AgZn2Ga (space group P4/mmm), (110)-oriented surface, 7.2 Å film | HSE06 | calculated energy band gap: 0.0 eV
CrNi2 (space group I4/mmm) | r2SCAN+rVV10 | calculated energy band gap: 0.0 eV
Ca2AgGaSe4 (space group I-42m) | HSE06 | calculated energy band gap: 2.3 eV
LaBr2 (space group R3m), freestanding sheet, 2 layers | rev-vdW-DF2 | calculated energy band gap: 0.0 eV